First-principles data

At the optB88-vdW level, the tetragonal Y4Ge2N (001) surface (space group I4/mmm) (22.6 Å slab) shows a workfunction of 2.91 eV.
At the OFR2 level, the monoclinic Sr2ZnAl3 (010) surface (space group Cm) (11.7 Å slab) shows a workfunction of 3.26 eV.
According to rVV10, an atomically thin sheet of trigonal Nb2CSSe (space group P3m1) (3 ML) (remark: doubtful) has a workfunction of 5.14 eV.
According to BEEF-vdW, the monoclinic La2Fe2Al2C (010) surface (space group C2/m) (6.3 Å slab) has a workfunction of 3.84 eV.
At the GGA-PBEsol level, the tetragonal Zr4NiGe (100) surface (space group I422) (9.7 Å slab) shows a workfunction of 3.15 eV.
According to r²SCAN, the orthorhombic Co5Cu2 (100) surface (space group Immm) (4.9 Å slab) has a workfunction of 4.40 eV.
At the HSE level, a film, in (101) orientation, of LaYAu4 (thickness of about 10 Å, with substitution of the outermost Au by Cu) shows a workfunction of 3.54 eV.
At the BEEF-vdW level, the trigonal FeCo4 (10-11) surface (space group P-3m1) (8.5 Å slab) shows a workfunction of 4.80 eV.
At the HSE level, the tetragonal Zr2PdZn2 (101) surface (space group P4/mbm) (10.0 Å slab) shows a workfunction of 3.59 eV.
At the r²SCAN level, the (110) surface of NbRuCu (space group I4mm) (4.6 Å film) shows a workfunction of 4.67 eV.
According to HSE, a film, in (001) orientation, of HfTi2Sb (thickness t ≈ 8 Å (ordered-cell indices)) has a workfunction of 4.04 eV.
At the r2SCAN+SOC level, the tetragonal CaRhBi2 (100) surface (space group P4/nmm) (6.8 Å slab) shows a workfunction of 3.58 eV.
At the BEEF-vdW level, a film, in (110) orientation, of Ni4Zn (~12 Å thick ({210} of the parent cubic lattice), outermost Ni replaced by Pt) shows a workfunction of 5.21 eV.
At the GGA-PBEsol level, the (100) surface of LiRaAgAs2 (space group I-4m2) (6.9 Å film) shows a workfunction of 2.76 eV.
At the rVV10 level, a (100) film of CaIrSn (about 11 Å thick (on the ordered crystal's own axes), with La for the outermost Ca) shows a workfunction of 3.34 eV.
At the GGA-PBEsol level, the monoclinic Sc3Ag2Ga4 (001) surface (space group C2/m) (21.8 Å slab) shows a workfunction of 4.12 eV.
According to GGA-PBEsol, the orthorhombic Ta2NbW3Mo6 (001) surface (space group Immm) (13.4 Å slab) has a workfunction of 4.64 eV.
At the DFT-LDA level, a sheet of Cu2MoCl6 (space group R-3) (1 layer) shows a workfunction of 5.93 eV.
At the GGA-PBEsol level, the (100) surface of CoPtCu2 (space group I4/mmm) (7.3 Å film) shows a workfunction of 4.93 eV.
According to HSE12s, the trigonal TiTaW (11-20) surface (space group P3m1) (6.8 Å slab) has a workfunction of 4.78 eV.
At the r²SCAN level, the (110) surface of LuAu4 (space group I4/m) (14.1 Å film) shows a workfunction of 4.81 eV.
At the r2SCAN+SOC level, the cubic TaNbWRu (110) surface (space group F-43m) (4.5 Å slab) shows a workfunction of 4.43 eV.
At the HSE level, the (100) surface of Pd8SnSb2 (space group C2/m) (13.8 Å film) shows a workfunction of 4.68 eV.
At the SCAN+rVV10 level, the orthorhombic MgLa2 (001) surface (space group Cmcm) (5.7 Å slab) (remark: doubtful: the cells may differ in a second way, such as a distortion that only some of them made, so their differences needn't come from the stated change) shows a workfunction of 3.29 eV.